- pseudomorphic Si0.5Ge0.5 on Si(001), Si atom (bonded to 4 Si at 2.34 to 2.60 Å; 2.1 Å from the defect's centre; 7.7 Å into the Si0.5Ge0.5 from the other interface) at a Ge vacancy (charge -2; 7.8 Å into the Si0.5Ge0.5 from the interface) in a stack: HSE06 (remark: one small model of the interface) intrinsic-atomic-orbital (IAO) charge of Si (ground state) -0.06 e
- SiO2/4H-SiC(1-100), Si atom (bonded to 3 O at 1.58 to 1.59 Å; 2.0 Å from the defect's centre; 5.5 Å into the amorphous SiO2 from the interface) at an O vacancy (charge +2; 5.4 Å into the amorphous SiO2 from the interface) in a stack: HSE06 (remark: one small model of the interface) intrinsic-atomic-orbital (IAO) charge of Si (ground state) 1.91 e